DFT results

With HSE06+rVV10 on r2SCAN+rVV10 geometries, we obtain for lone yttrium atom on a free-standing one-layer 1H-MoTe$_{2}$ membrane with one missing Te atom in the top face (at its adsorption site for approach from above, sheet supercell of 62 atoms) an E$_{HOMO}$ vs. vacuum level on the side with the atom of -4.73 eV and an energy of the lowest unoccupied state referenced to the atom-side vacuum level of -3.81 eV. Calculations on an O atom (bonded to 2 Ga and 2 Zn; 3.91 Å from the defect) at an O vacancy with one H 3.1 Å away (charge -1; as H on metal; the missing O was bonded to 2 Ga and 1 Zn; the metals nearest to the vacant site are In at 1.8 Å, Zn at 2.1 Å, Ga at 2.7 Å, In at 3.0 Å and Ga at 3.1 Å) in amorphous 1:1:2 indium-gallium-zinc oxide with LAK on r2SCAN geometries (remark: such values missed their lab check; a learned potential made the glass; it may ionize in a larger cell; metals trap two of the electrons, and in HSE06 such forms are almost never as stable as charge +1) yield an oxygen-17 quadrupolar coupling C_Q of -1.44 MHz. With harmonic transition-state theory on rev-vdW-DF2, we obtain for the reaction RuCl2(CO)3* → RuCl(CO)3* + Cl* on Al-terminated RuAl(100) precovered with 1.9 CH3CH(CH2)CH3 per nm² (1.07 nm² cell) (remark: this method missed its lab check on clean surfaces' barriers; no saddle was found on the path; may be too fast, as any rise to the separated fragments isn't counted) a decadic logarithm of the reactive sticking coefficient at 300 °C in the absence of blocking by the layer of 0.0. With r2SCAN on HSE06 geometries, we obtain for substitutional Ag on the Mg site in magnesium oxide (MgO) (charge +1, spin 1, about Oh symmetry, nucleus: Mg with 6 O at 2.08 to 2.13 Å, 3.01 Å from the atom with the most spin, mean of 12 alike) (remark: the sign means little, as η is near 1) a ²⁵Mg nuclear quadrupole coupling constant of -1.41 MHz. Calculations on interstitial Pt in zinc blende aluminum phosphide with r2SCAN with HSE06 band edges (remark: a lower state may be missing; such peaks were too low in GaN) yield a photoluminescence peak energy for radiative recombination of a conduction-band electron with the defect in charge state +1 of 1.35 eV. Calculations on a free-standing 2.31 nm thick (111) film of TiAl (P4/mmm) (indices of the four-atom cell, 10 atomic layers, 300 K, current along [11-2]) with RPBE on rescaled r2SCAN geometries (remark: not checked against measurements; a lower magnetic state may have been missed; functionals differ widely on its moments) yield a G$_{ball}$/W of 13.5 G₀/nm, a G$_{ballistic}$/A of 0.447 ×10¹⁵ S/m², a specific ballistic conductance (G/A) divided by its bulk value of 0.560, a (σ/τ)/(σ/τ)_bulk at equal constant τ of 0.360 and a ratio of majority-spin to total ballistic conductance of 56 %. With DFT (PBEsol), we obtain for polar orthorhombic (Pca21) HfO$_{2}$ with Gd on 12.5% of the cation sites and F on 6.25% of the anion sites (stress-free, Hf$_{28}$Gd$_{4}$O$_{60}$F$_{4}$ SQS supercell, one configuration) an average clamped static dielectric constant of 21.8, an ε$_{a}$ at fixed strain (static, long axis) of 19.7, a b-axis static k value at fixed strain of 23.2 and a polar-axis (c) static dielectric constant, strain-clamped of 22.7. Calculations on the band of the rock of CH3 bonded to Si (mixed with the antisymmetric Si-C stretch of CH3 bonded to Si; the 3rd highest in wavenumber of 3 such; 2 modes per cell) at the reacting site after the step SiMe3(NMe2) → SiMe3* + NMe2* on uncovered (111) face of gold (in-plane cell area of 1.2 nm²) with r2SCAN+rVV10 (remark: such values missed their lab check in r2SCAN+rVV10; the real surface's full reconstruction is left out; the product may have lower forms) yield an intensity-weighted average harmonic wavenumber of 674 cm-1 and a harmonic band position after H → D exchange of 516 cm-1. Calculations on a Mg–vacancy defect pair (Mg$_\text{Al}$–V$_\text{O}$) in rhombohedral perovskite LAO (lowest-energy configuration for each charge state) with hybrid DFT (HSE06) (remark: not checked against measurements) yield a (+1/0) thermodynamic transition level above the valence band edge of 3.65 eV. With HISS, we obtain for substitutional Au on the Al site in aluminum nitride (AlN) (total magnetic moment 3 μB for q = +1 and 2 μB for q = 0) (remark: this method missed its lab check) a (+1/0) thermodynamic transition level above the valence band edge of 1.54 eV and a (+1/0) thermodynamic transition level below the conduction band edge of 5.08 eV. With r2SCAN-D4/SMD//B3LYP-D4 with no outer waters and a literature proton hydration energy, we obtain for H⁺ release from aqueous [Mn(C$_{2}$H$_{7}$O$_{7}$P$_{2}$)(H$_{2}$O)$_{4}$]⁺ to form dissolved [Mn(C$_{2}$H$_{6}$O$_{7}$P$_{2}$)(H$_{2}$O)$_{4}$] (ligand, in any protonation state: 1-hydroxyethane-1,1-diphosphonate) (remark: the same calculation in ωB97M-V/SMD missed its lab check; the method's mean absolute error on like measurements is 4.0 log units) a pK_a at 25 °C of -2.1. With B2GP-PLYP-D3(BJ)//ωB97X-D3(BJ), we obtain for the gas-phase ion-pair formation e⁻ + LaPhCl2 → LaCl2⁺ + Ph⁻ + e⁻ (remark: not checked against measurements) a thermodynamic threshold energy at 0 K of 8.32 eV.